Within r2SCAN-D4//ωB97X-D3(BJ), the gas-phase reaction Ru(acac)2(CO) + C6H5OH → RuH(OC6H5)(acac)2(CO) (second reactant: a molecular model of a phenolic hydroxyl; surface modeled: an oxidised carbon mask, or a resist; acac: acetylacetonate) (remark: not checked against measurements; a species has a lower, rearranged form; the path may end in a higher isomer of the product; a species is a high-lying triplet, not what would really form) is found to have a reaction enthalpy at 298 K of 147.9 kJ/mol.
Within r2SCAN-D4//ωB97X-D3(BJ), the gas-phase abstraction Ru(CH2CHCH2)2(cod) + OH → Ru(cyclo[CH2CH2CHCHCH2CHCHCH])(CH2CHCH2)2 + H2O (cod: 1,5-cyclooctadiene) (remark: the same calculation in ωB97M-V missed its lab check on transition metals' reaction enthalpies) is found to have a reaction enthalpy at 298 K of -93.4 kJ/mol.